monoclinic ordered Zr0.5Ti0.5Se2 (No. 12) by r2SCAN+D3(BJ) => lattice constant a 13.74 angstrom, cell length b 3.670 angstrom, unit cell dimension c 6.359 angstrom
hexagonal ordered TaAs0.4P0.6 (No. 187), B(P) center (site 2 of 2), 1 out of 9 by r2SCAN => lattice constant a 3.335 angstrom, unit cell dimension c 16.83 angstrom, mean dopant–neighbour distance over the 6 closest atoms 2.406 angstrom, atomic volume change ΔΩ/Ω_0 -1.076 %
tetragonal HfGeO4 (hafnium germanate) (No. 88), Ru(Hf) center, dopant: Ru, 25% by HSE06 => lattice constant a 4.831 angstrom, unit cell dimension c 10.54 angstrom, mean dopant–neighbour distance over the 8 closest atoms 2.202 angstrom, atomic volume change ΔΩ/Ω_0 -0.598 %
YAgIn5 (P4/mmm), Cd substituting for Ag, 1 in 4 by r2SCAN => lattice constant a 4.865 angstrom, unit cell dimension c 7.378 angstrom, mean dopant–neighbour distance over the 8 closest atoms 2.934 angstrom, atomic volume change ΔΩ/Ω_0 1.437 %